{"compound": "reduced-density amorphous InGaZnO4 (ρ = 5.24 g cm⁻³)", "system": "Zn atom (with a share of the trapped electrons; neighbours O at 1.98, 1.99 and 2.02 Å; nearest metal In at 2.66 Å; 4.3 Å from the defect) at interstitial H (charge -1; as a hydroxyl; nearest metals Ga at 2.5 Å, In at 2.6 Å, In at 2.9 Å, Ga at 2.9 Å and In at 3.0 Å)", "method": "HSE06 on r²SCAN geometries", "remark": "such values missed their lab check; a learned potential made the glass; metals trap two of the electrons, and in HSE06 such forms are almost never as stable as charge +1; includes a lasting rearrangement of the glass", "quadrupole coupling C_Q of ⁶⁷Zn [MHz]": 11.0, "field-gradient asymmetry η": 0.70}